DFT results

Compound & Space group & System & Theory & Remark & Result \\
\hline
step HCHO* → HCO* + H* on hfac-precovered Ir(111) (1.9 hfac/nm²) & - & 1.61 nm² cell, hfac: hexafluoroacetylacetonate & r2SCAN+rVV10//rev-vdW-DF2 & the same calculation in rev-vdW-DF2 missed its lab check on clean surfaces' barriers; the saddle is mainly another motion than the bond's breaking; the clean surface's cell may differ in width; the clean surface's value is doubtful & transition-state energy relative to that on the clean surface, both referenced to the gas phase 0.01 eV \\
wurtzite gallium nitride & - & complex of a S-for-N substitution and a Mn-for-Ga substitution (SN–MnGa), charge +1, spin 2, about Cs symmetry, nucleus: S with 3 Ga at 2.24 to 2.26 Å and 1 Mn at 2.34 Å, part of the defect, 2.34 Å from the atom with the most spin & DD-PBE0 on HSE06 geometries & - & ³³S nuclear quadrupole coupling constant 4.16 MHz; Voronoi spin population of the atom 0.072 electrons \\
α-alumina & - & Nb-for-Al substitution (NbAl), charge -1, spin 3/2, about C3 symmetry, nucleus: Nb with 6 O at 2.11 to 2.16 Å, part of the defect and with the most spin & hybrid DFT (HSE06) & transition-metal guests' couplings missed their lab check; the orbital term is left out, and may be large & axial part (A∥ − A_iso)/2 of the niobium-93 hyperfine tensor 0.97 MHz \\
bare wz-ZnO(101̄0) slab & - & etch step Cl2(g) → Cl (on 1 O and 1 Zn) + Cl (on 2 Zn), with the surface's Zn-O formed, and Zn-O parted (Cl2 breaking its Cl-Cl bond), simulation cell of 1.34 nm² & transition-state theory on r2SCAN+rVV10 & not checked against measurements; a lower path may exist & log₁₀ of the surface reaction rate constant k (s⁻¹) from the adsorbed state at 25 °C 11.3; log₁₀ of the surface reaction rate constant k (s⁻¹) from the adsorbed state at 250 °C 12.0 \\
amorphous InZnO_x (In/Zn = 5/1) & - & In atom (bonded to 6 O at 2.12 to 2.30 Å), undefected host, quenched structure no. 6 & HSE06 on r2SCAN geometries & such values missed their lab check, which had only other elements; a learned potential made the glass & ¹¹⁵In quadrupole coupling C_Q (eQV_zz/h) 129 MHz \\
the reaction RhCl(PF3)2* → Rh(PF3)2* + Cl* on Rh(211) precovered with 5.6 Cl per nm² & - & 1.78 nm² cell & harmonic transition-state theory on r2SCAN+rVV10//rev-vdW-DF2 & the same calculation in rev-vdW-DF2 missed its lab check on clean surfaces' barriers; the saddle has no imaginary mode on a rigid slab; the slab's lower magnetic state isn't used; may be too fast, as any rise to the separated fragments isn't counted & log₁₀ of the reaction probability per gas-surface collision at 300 °C, without blocking by the layer 0.0 \\
amorphous mixed oxide of indium, gallium and zinc in the atomic proportions 4:1:1 & - & O atom (bonded to 3 In; 3.14 Å from the defect) at interstitial H (charge -1; as a hydroxyl; nearest metals Zn at 2.3 Å, In at 2.6 Å, In at 2.6 Å, Zn at 2.9 Å and In at 3.0 Å) & DFT (r2SCAN) & such values missed their lab check; a learned potential made the glass; it may ionize in a larger cell; metals trap two of the electrons, and in HSE06 such forms are almost never as stable as charge +1 & C_Q (e²qQ/h) of ¹⁷O 4.43 MHz; quadrupole asymmetry parameter η 0.28 \\
CF₂ on unpassivated TaC(100) & - & molecularly adsorbed at 0.78 per nm² & rev-vdW-DF2 & the same calculation in r2SCAN+rVV10 missed its lab check; at best metastable, as a reacted form is lower in r2SCAN+rVV10 & adsorption energy (negative if bound) -1.87 eV \\
amorphous mixed oxide of indium, gallium and zinc in the atomic proportions 2:1:2 & - & O atom (bonded to 2 In and 1 Ga; 3.32 Å from the defect) at an O vacancy holding one H (charge +1; as H on metal; the missing O was bonded to 2 Ga and 1 Zn; nearest metals Ga at 1.7 Å, Zn at 2.1 Å, Ga at 2.8 Å, Zn at 2.9 Å and In at 3.4 Å) & DFT (r2SCAN) & not checked against measurements; a learned potential made the glass; includes a lasting rearrangement of the glass; without the cell's charged background, about 0.2 eV higher per unit of positive charge; with the core hole its sign may differ & initial-state ΔBE(O 1s) vs. the O mean in the defect-free film 0.03 eV; initial-state ΔBE(O 1s) vs. the same atom without the defect 0.38 eV \\
amorphous GaZnO_x (Ga/Zn = 1/2) & - & Zn atom (bonded to 4 O; 2.59 Å from the defect) at interstitial H (charge -1; as H on metal; nearest metals Zn at 1.7 Å, Zn at 1.7 Å, Zn at 2.6 Å, Ga at 2.7 Å and Zn at 2.7 Å) & DFT (r2SCAN) & such values missed their lab check; a learned potential made the glass; usually not the lowest form at this charge; the sign means little, as η is near 1 & ⁶⁷Zn quadrupole coupling constant (C_Q) -23.0 MHz; quadrupole asymmetry parameter η 0.99 \\
amorphous GaZnO_x (Ga/Zn = 1/5) & - & O atom (bonded to 4 Zn; 3.36 Å from the defect) at an O vacancy holding one H (charge +1; as H on metal; the missing O was bonded to 1 Ga and 3 Zn; nearest metals Zn at 1.9 Å, Ga at 2.0 Å, Zn at 2.0 Å, Zn at 2.4 Å and Zn at 3.1 Å) & HSE06 on r2SCAN geometries & such values missed their lab check; a learned potential made the glass & C_Q (e²qQ/h) of ¹⁷O -1.22 MHz \\
Co_i in amorphous GeS₂ & - & charge state q = 0, lowest-energy site per supercell, averaged over supercells & HSE06 on r2SCAN geometries & not checked against measurements; a learned potential made the glass; the guest binds to a flaw of the glass in some cells & solution energy relative to a free Co atom -4.26 eV \\
sphalerite-type cadmium telluride & - & complex of an interstitial H atom and a Cd vacancy (Hᵢ–V_Cd), charge -1, atom: Cd with 4 Te at 2.79 to 2.87 Å, 4.5 Å from the defect & r2SCAN ΔSCF & such values missed their lab check, which had only other elements & EB(Cd 3d) − EB(Cd 3d, perfect crystal) -0.40 eV; initial-state contribution to the Cd 3d core-level shift relative to the perfect crystal -0.40 eV; final-state relaxation contribution to the Cd 3d BE shift from the perfect-lattice value 0.00 eV \\
tetragonal MoSi₂ (molybdenum disilicide) & No. 139 & Ga-for-Si substitution (GaSi), Δμi ≤ 0 and vacancy E_f ≥ 0 as the only bounds on the rich limits, no limits from other compounds & PBEsol on r2SCAN geometries & not checked against measurements; may not be converged with the cell's size & solution energy of Ga under Mo-rich conditions, relative to bulk Ga -0.29 eV; solution energy of Ga under Si-rich conditions, relative to bulk Ga 0.61 eV \\
ordered Hf₀.₅Zr₀.₅O₂ & No. 7 & complex of an Y-for-Hf substitution and a Mg-for-Hf substitution (YHf–MgHf), polar orthorhombic phase, Hf and Zr in alternate (001) planes, charge 0, spin 1/2, about C1 symmetry, nucleus: O with 2 Zr at 2.09 to 2.10 Å, 1 O at 2.17 Å and 1 Hf at 2.63 Å, with the most spin & r2SCAN on HSE06 geometries & a lower, rearranged state exists & oxygen-17 quadrupole coupling constant (QCC) -9.05 MHz; Voronoi spin population of the atom 0.573 electrons \\
vapor-phase ligand metathesis of ReF₆ with SiH₂Cl₂ giving ReClF₅ and SiH₂ClF & - & - & ωB97X-D3(BJ) & - & doublet TS entropy relative to isolated reactants (T = 298 K, p = 1 bar) -175.4 J/(mol K); ZPVE term in the enthalpy barrier for the doublet channel with respect to infinitely separated reactants 8.4 kJ mol⁻¹ \\
MgO & Fm-3m & Na on Mg's site next to a vacancy of Mg, charge -1, spin 1, about C2v symmetry, nucleus: Mg with 6 O at 2.04 to 2.15 Å, 2.15 Å from the atom with the most spin, mean of 4 alike & hybrid DFT (HSE06) & the isotropic part lacks core polarization & magnesium-25 hyperfine interaction along the principal axis of weakest coupling 0.92 MHz; principal value of A(²⁵Mg) with the second-largest magnitude 1.23 MHz; magnesium-25 hyperfine interaction along the principal axis of strongest coupling 1.31 MHz \\
the reaction WF6(g) + 6 SiH(CH3)3(g) → W(s) + 6 SiF(CH3)3(g) + 3 H2(g) & - & - & rev-vdW-DF2 & this method missed its lab check, putting depositions too far uphill & electronic reaction energy ΔEr -5.57 eV; free energy of reaction, ΔGr, at 200 °C and a partial pressure of 1 bar for each gas -6.76 eV; free energy of reaction, ΔGr, at 300 °C and a partial pressure of 1 bar for each gas -6.98 eV; free energy of reaction, ΔGr, at 400 °C and a partial pressure of 1 bar for each gas -7.22 eV \\
Al & Fm-3m & Br trapped at a vacancy, vacancies in equilibrium, under 1 bar each of HBr and H2, if no compound forms & PBEsol on rescaled r2SCAN geometries & not checked against measurements & common logarithm of the equilibrium Br-to-host atom ratio in solid solution at 100 °C -31.4; common logarithm of the equilibrium Br-to-host atom ratio in solid solution at 400 °C -19.3; common logarithm of the equilibrium Br-to-host atom ratio in solid solution at 800 °C -13.6 \\
amorphous In-Ga-Zn oxide (In:Ga:Zn = 2:1:3) & - & O atom (neighbours Ga at 1.89 Å (which has 4 O), Zn at 1.96 Å (4 O), Zn at 2.07 Å (4 O), In at 2.38 Å (3 O); 3.18 Å from the defect) at an O vacancy (charge 0; the missing O was bonded to 2 In and 2 Zn; nearest metals In at 1.6 Å, Zn at 1.8 Å, In at 2.3 Å, Zn at 2.5 Å and Zn at 3.4 Å) & DFT (r2SCAN) & such values missed their lab check; a learned potential made the glass; the sign means little, as η is near 1 & C_Q (e²qQ/h) of ¹⁷O 1.76 MHz; quadrupole asymmetry parameter η 0.98 \\
aqueous reaction in which the HO₂⁻ anion oxidizes the germanium–silicon bond of the SiGe model cluster Ge(OH)F₂-SiH₃ & - & 3 additional explicit waters, etchant concentration 1 mol L⁻¹, via a stepwise oxidation mechanism, not the lowest route located & PBE0-D3(BJ)/SMD//B3LYP-D4 & this method missed its lab check; rough, as a constrained structure stands in for a saddle; ωB97M-V's barriers for Ge and SiGe are far above those from measured etch rates & effective activation Gibbs energy at 25 °C (maximum rise above the lowest preceding minimum, reactants included) 70.9 kJ mol⁻¹ \\
amorphous InGaO_x (In/Ga = 3/1) & - & In atom (bonded to 5 O at 2.06 to 2.16 Å) (the higher in coupling of 2 such), undefected host, quenched structure no. 7 & DFT (r2SCAN) & such values missed their lab check, which had only other elements; a learned potential made the glass & ¹¹⁵In quadrupole coupling C_Q (eQV_zz/h) 287 MHz; quadrupole asymmetry parameter η 0.60 \\
4H-silicon carbide & - & complex of a S-for-C substitution and a B-for-C substitution (SC–BC), 4H polytype, charge 0, spin 1/2, on the hexagonal site of C and the quasi-cubic site of C, about C1 symmetry, nucleus: Si with 4 C at 1.88 to 1.90 Å, 2.73 Å from the atom with the most spin & PBEsol on HSE06 geometries & probably depends on the cell's size & Voronoi spin population of the atom 0.049 electrons \\
reactant complex of the gas-phase oxidative addition Ir(C2H4)Cp + HBr → IrH(C2H4)CpBr & - & multiplicity: singlet & PW6B95-D3(BJ)//ωB97X-D3(BJ) & not checked against measurements & enthalpy change from the free reactants at 298 K -56.2 kJ mol⁻¹ \\